Computed values

At the r2SCAN on r2SCAN+rVV10 geometries level, a slab model of the monoclinic Hf0.5Zr0.5O2 (001) surface (P21/c, free-standing, 6 cation layers) (Hf and Zr in alternate planes, 2×1 cell, bare, doped with 1 Si for Hf per 53 Å² cell, dopants in the middle layers) (remark: not checked against measurements; its sign can depend on which middle layer the dopants took) shows a vacuum-level offset relative to its undoped value (high-E_vac face minus low-E_vac face, labelled prior to doping) of -0.04 eV.

According to LDA on r2SCAN+rVV10 geometries, a free-standing (101) film of 6 cation layers cut from tetragonal (P42/nmc) HfO2 (indexed on a 3.6 × 3.6 × 5.2 Å cell, with 2 H2O taken up on each face, doped with 2 Y for Hf and 1 O vacancy per 45 Å² cell, dopants in the middle layers) (remark: not checked against measurements; the doped film is only metastable; sensitive to the arrangement of H; its sign can depend on which middle layer the dopants took) has a vacuum-level offset relative to its undoped value (high-E_vac face minus low-E_vac face, labelled prior to doping) of 0.77 eV.

According to r2SCAN on r2SCAN+rVV10 geometries, a (0001)-cut slab of B4 (wurtzite, P63mc) AlN with 7 cationic layers and vacuum on both sides (2×2 cell, with 3 × (OH⁻ added on the positive face and H⁺ added on the negative face), doped with 1 Lu for Al per 33 Å² cell, dopants in the outermost cation layer at the polarization's negative face) (remark: not checked against measurements; sensitive to the arrangement of H) has a Δ[E_vac(+P face) − E_vac(−P face)] on doping of -0.32 eV.

According to r2SCAN+rVV10, a free-standing (010) film of 6 cation layers cut from polar orthorhombic (Pca21) HfO2 (polar axis c, 2×1 cell, bare, doped with 1 Si for Hf per 53 Å² cell, dopants in the middle layers) (remark: not checked against measurements; its sign can depend on which middle layer the dopants took) has a vacuum-level offset relative to its undoped value (high-E_vac face minus low-E_vac face, labelled prior to doping) of 0.06 eV.

At the r2SCAN+rVV10 level, a freestanding (001)-oriented Hf0.5Zr0.5O2 thin film 6 cation layers thick, cut from the ferroelectric orthorhombic Pca2_1 phase (polar axis c, Hf and Zr in alternate planes, 1×2 cell, with 2 × (OH⁻ added on the positive face and H⁺ added on the negative face), doped with 2 Lu for Hf and 1 O vacancy per 53 Å² cell, dopants in the outermost cation layer at the polarization's positive face) (remark: not checked against measurements; includes a lasting rearrangement of the host; sensitive to the arrangement of H) shows a Δ[E_vac(+P face) − E_vac(−P face)] on doping of 0.50 eV.

At the r2SCAN+rVV10 level, a freestanding (001)-oriented Hf0.5Zr0.5O2 thin film 6 cation layers thick, cut from the ferroelectric orthorhombic Pca2_1 phase (polar axis c, Hf and Zr in alternate planes, 1×2 cell, with 2 × (OH⁻ added on the positive face and H⁺ added on the negative face), doped with 1 Y for Hf and 1 interstitial H per 53 Å² cell, dopants in the outermost cation layer at the polarization's negative face) (remark: not checked against measurements; sensitive to the arrangement of H) shows a Δ[E_vac(+P face) − E_vac(−P face)] on doping of 0.24 eV.

At the PBEsol on r2SCAN+rVV10 geometries level, a freestanding (111)-oriented Hf0.5Zr0.5O2 thin film 6 cation layers thick, cut from the ferroelectric orthorhombic Pca2_1 phase (polar axis c, Hf and Zr in alternate planes, with 1 × (OH⁻ added on the positive face and H⁺ added on the negative face), doped with 1 La for Hf and 1 interstitial H per 45 Å² cell, dopants in the middle layers) (remark: not checked against measurements; sensitive to the arrangement of H; its sign can depend on which middle layer the dopants took) shows a Δ[E_vac(+P face) − E_vac(−P face)] on doping of -0.19 eV.

At the PBEsol on r2SCAN+rVV10 geometries level, a free-standing (001) film of 6 cation layers cut from polar orthorhombic (Pca21) Hf0.5Zr0.5O2 (polar axis c, Hf and Zr in alternate planes, 1×2 cell, with 2 × (OH⁻ added on the positive face and H⁺ added on the negative face), doped with 1 Ta for Hf and 1 N for O per 53 Å² cell, dopants in the outermost cation layer at the polarization's positive face) (remark: not checked against measurements; includes a lasting rearrangement of the host; sensitive to the arrangement of H) shows a Δ[E_vac(+P face) − E_vac(−P face)] on doping of -0.43 eV.

According to r2SCAN+rVV10, a freestanding (100)-oriented Hf0.5Zr0.5O2 thin film 6 cation layers thick, cut from the ferroelectric orthorhombic Pca2_1 phase (polar axis c, Hf and Zr in alternate planes, 1×2 cell, bare, doped with 1 Ce for Hf per 51 Å² cell, dopants in the middle layers) (remark: not checked against measurements; its sign can depend on which middle layer the dopants took) has a vacuum-level offset relative to its undoped value (high-E_vac face minus low-E_vac face, labelled prior to doping) of 0.05 eV.

According to r2SCAN on r2SCAN+rVV10 geometries, a freestanding (001)-oriented ZrO2 thin film 6 cation layers thick, cut from the ferroelectric orthorhombic Pca2_1 phase (polar axis c, 1×2 cell, with 2 × (OH⁻ added on the positive face and H⁺ added on the negative face), doped with 1 Y for Zr and 1 interstitial H per 53 Å² cell, dopants in the outermost cation layer at the polarization's negative face) (remark: not checked against measurements; sensitive to the arrangement of H) has a Δ[E_vac(+P face) − E_vac(−P face)] on doping of 0.01 eV.

At the r2SCAN+rVV10 level, a freestanding (100)-oriented Hf0.5Zr0.5O2 thin film 6 cation layers thick, cut from the ferroelectric orthorhombic Pca2_1 phase (polar axis c, Hf and Zr in alternate planes, 1×2 cell, bare, doped with 2 Sc for Hf and 1 O vacancy per 51 Å² cell, dopants in the middle layers) (remark: not checked against measurements; the doped film is only metastable; includes a rearrangement of a face; its sign can depend on which middle layer the dopants took) shows a vacuum-level offset relative to its undoped value (high-E_vac face minus low-E_vac face, labelled prior to doping) of -0.25 eV.

At the LDA on r2SCAN+rVV10 geometries level, a freestanding (001)-oriented HfO2 thin film 6 cation layers thick, cut from the ferroelectric orthorhombic Pca2_1 phase (polar axis c, 1×2 cell, with 2 × (OH⁻ added on the positive face and H⁺ added on the negative face), doped with 1 Be for Hf and 1 O vacancy per 52 Å² cell, dopants in the middle layers) (remark: not checked against measurements; includes a rearrangement of a face; sensitive to the arrangement of H; its sign can depend on which middle layer the dopants took) shows a Δ[E_vac(+P face) − E_vac(−P face)] on doping of -1.61 eV.

At the LDA on r2SCAN+rVV10 geometries level, a slab model of the monoclinic Hf0.5Zr0.5O2 (001) surface (P21/c, free-standing, 6 cation layers) (Hf and Zr in alternate planes, 2×1 cell, bare, doped with 2 Nd for Hf and 1 O vacancy per 53 Å² cell, dopants in the middle layers) (remark: not checked against measurements; its sign can depend on which middle layer the dopants took) shows a vacuum-level offset relative to its undoped value (high-E_vac face minus low-E_vac face, labelled prior to doping) of -0.25 eV.

At the r2SCAN+rVV10 level, a freestanding (001)-oriented Hf0.5Zr0.5O2 thin film 6 cation layers thick, cut from the ferroelectric orthorhombic Pca2_1 phase (polar axis c, Hf and Zr in alternate planes, 1×2 cell, with 2 × (OH⁻ added on the positive face and H⁺ added on the negative face), doped with 1 N for O and 1 F for O per 53 Å² cell, dopants in the outermost cation layer at the polarization's positive face) (remark: not checked against measurements; includes a lasting rearrangement of the host; sensitive to the arrangement of H) shows a Δ[E_vac(+P face) − E_vac(−P face)] on doping of -0.52 eV.

According to r2SCAN on r2SCAN+rVV10 geometries, a free-standing (001) film of 6 cation layers cut from polar orthorhombic (Pca21) Hf0.5Zr0.5O2 (polar axis c, Hf and Zr in alternate planes, 1×2 cell, with 2 × (OH⁻ added on the positive face and H⁺ added on the negative face), doped with 1 Be for Hf and 1 O vacancy per 53 Å² cell, dopants in the outermost cation layer at the polarization's negative face) (remark: not checked against measurements; includes a lasting rearrangement of the host; sensitive to the arrangement of H) has a Δ[E_vac(+P face) − E_vac(−P face)] on doping of -0.30 eV.

According to LDA on r2SCAN+rVV10 geometries, a freestanding (001)-oriented ZrO2 thin film 6 cation layers thick, cut from the ferroelectric orthorhombic Pca2_1 phase (polar axis c, 1×2 cell, with 2 × (OH⁻ added on the positive face and H⁺ added on the negative face), doped with 1 Ta for Zr and 1 N for O per 53 Å² cell, dopants in the outermost cation layer at the polarization's positive face) (remark: not checked against measurements; includes a lasting rearrangement of the host; sensitive to the arrangement of H) has a Δ[E_vac(+P face) − E_vac(−P face)] on doping of -0.15 eV.

At the PBEsol on r2SCAN+rVV10 geometries level, a slab model of the monoclinic Hf0.5Zr0.5O2 (001) surface (P21/c, free-standing, 6 cation layers) (Hf and Zr in alternate planes, 2×1 cell, bare, doped with 2 Dy for Hf and 1 O vacancy per 53 Å² cell, dopants in the middle layers) (remark: not checked against measurements; its sign can depend on which middle layer the dopants took) shows a vacuum-level offset relative to its undoped value (high-E_vac face minus low-E_vac face, labelled prior to doping) of -0.56 eV.